First-principles data

Within DFT (PBEsol), CdNiC2O6 in R-3 is found to have an E<sub>form</sub> of -1.29 eV/atom.
Within DFT-LDA, SrTiIrGa in F-43m is found to have an E<sub>form</sub> of -0.22 eV/atom.
BeZn3SeTeS2 in Pmm2 was studied in DFT (PBEsol), where its E<sub>form</sub> equals -0.66 eV/atom.
Within rVV10, monoclinic AsSbSeTe<sub>2</sub> in C2/m is found to have an E<sub>form</sub> of -0.11 eV/atom.
monoclinic PbSn<sub>2</sub>Ca<sub>3</sub>Te<sub>6</sub> in C2/m was studied in SCAN, where its E<sub>form</sub> equals -1.05 eV/atom.
Ge4Si in C2/m was studied in rev-vdW-DF2 (remark: doubtful: it includes the strain energy of another functional's geometry), where its E<sub>form</sub> equals 0.02 eV/atom.
Within DFT (PBEsol), trigonal Ta<sub>2</sub>TiSi<sub>2</sub>C<sub>5</sub> in P3m1 is found to have an E<sub>form</sub> of -0.06 eV/atom.
Within MS1, ScRhPtZn in F-43m is found to have an E<sub>form</sub> of -0.90 eV/atom.